MoPd2 in I4/mmm by GGA-PBEsol → in-plane ρλ product 23.14 10⁻¹⁶ Ω m², ρλ along the c-axis 14.64 10⁻¹⁶ Ω m²
W2Mo4C5Si in P3m1 by LDA (VWN) → electronic density of states near the Fermi level (within about 0.4 eV) 0.348 states/eV per atom
In2Te in P-3m1 by GGA-PBEsol (remark: without LO-TO splitting) → ω_max(Γ) 114 cm-1
CaSnF6 in Fm-3m by r²SCAN → V/N 18.7 Å³/atom
WMo2Al in Ama2 by GGA-PBEsol → compression modulus 248 GPa
Lu2C3N6 in C2/m by PET-OMAD-S (machine-learned potential) → lowest optical phonon frequency at Γ (imaginary shown as negative) 73.90 cm-1
GaAl3As2Sb2 in P-4m2 by r²SCAN → electron effective mass 0.13 m_e
As2Sb2SeSTe4 in P2/m by MGGAC → electron effective mass 0.15 m_e